First-principles data

* *Al(C2H5)3Br + *ScBr2 → *Al(C2H5)2Br + *Sc(C2H5)Br2 on the mixed Al/Sc-terminated Al3Sc(111) surface: harmonic transition-state theory on RPBE//rev-vdW-DF2 (remark: the saddle is only one stage's, and another may be higher; DFT didn't follow the whole path) log10 of the forward rate constant in s⁻¹ at 200 °C, per site at unit coverages 7.8, log10 of the forward rate constant in s⁻¹ at 300 °C, per site at unit coverages 8.5, log10 of the forward rate constant in s⁻¹ at 400 °C, per site at unit coverages 9.0, lg(k_rev/s⁻¹) at 300 °C, site-normalised, unit coverages 4.5
* V_O in an o-phase Hf0.5Zr0.5O2 MIM capacitor (TiN(111) electrodes, 5.6 added O per nm²), o-Hf0.5Zr0.5O2, interface 2, distance to outer electrode plane 3.8 Å, first shell 1 Hf + 2 Zr, 6.3×10¹³/cm²: HSE06 (remark: one site in one model; includes a false magnetism of the electrode) number of electrons transferred from the defect to the electrode (Bader) -0.01, shortest Zr-Zr distance across the vacancy 3.41 angstrom